Simulation summary

Q: What does r2SCAN+rVV10 give for Sn2AsSe (I41/amd)?
A: The plasma energy ħω_p is 5.63 eV, the √⟨v_F²⟩ is 9.55 ×10⁵ m/s, the ρ·λ is 15.4 ×10⁻¹⁶ Ω m², the ħω_p,min is 3.48 eV, the highest plasma frequency ωp in any direction is 6.45 eV and the resistivity scaling figure of merit ρλ for the best axis is 11.9 ×10⁻¹⁶ Ω m².

Q: What does r2SCAN give for monoclinic Zr5Ni (Cm)?
A: The plasma energy ħω_p is 2.75 eV, the √⟨v_F²⟩ is 2.23 ×10⁵ m/s, the ρ·λ is 15.8 ×10⁻¹⁶ Ω m², the ħω_p,min is 2.44 eV, the highest plasma frequency ωp in any direction is 3.11 eV and the resistivity scaling figure of merit ρλ for the best axis is 12.8 ×10⁻¹⁶ Ω m².